| formula | case | method | ¹⁴N nuclear quadrupole coupling constant [MHz] | site spin magnetisation (Voronoi-cell integration) [electrons] |
|---|---|---|---|---|
| beta-N4Si3 | silicon-site rhodium (Rh_Si), charge -1, spin 1, about C1 symmetry, nucleus: N with 2 Si at 1.66 Å and 1 Rh at 1.99 Å, 1.99 Å from the atom with the most spin | r²SCAN on HSE06 geometries | -1.56 | 0.139 |